compound & space group & method & remark & result \\
\hline
Ga5 Ir6 Mn1 & Immm & r2SCAN & the magnetic order is undecided & maximum local moment m$_{max}$ 3.93 μB; saturation magnetic polarisation J$_s$ 0.00 T; Fermi-level spin polarization magnitude 0.00 %; min(E$_{non}$-FM) − E$_{FM}$ -3 meV per magnetic atom \\
Hf2 O6 Ti1 & C2/c & HSE06 & - & calculated E$_{gap}$ 4.9 eV \\
Ca1 O2 Sr1 & P4/mmm & r2SCAN & - & highest principal lattice thermal conductivity (LTC) at room temperature from an r2SCAN phonon BTE calculation 7.06 W/(m K) \\
Y8P4S3 & C2/m & r2SCAN & - & magnetization M 0.0 Bohr magnetons per atom \\
Zn3InGaO6 & R3m & r2SCAN & - & atomic volume 12 A^3/atom \\
Cd1 Mg2 Se2 Te1 & Cmc2$_1$ & r2SCAN & - & bulk modulus B 46 GPa \\
As3 Cl1 Sr5 & P6$_3$/mcm & HSE06 & - & calculated E$_{gap}$ 1.2 eV \\
Ag1 Cd1 In1 S3 & Cm & an NMR calculation (GIPAW in r2SCAN-L) & - & ¹¹³Cd CSA span Ω (Herzfeld–Berger convention) 179.1 ppm \\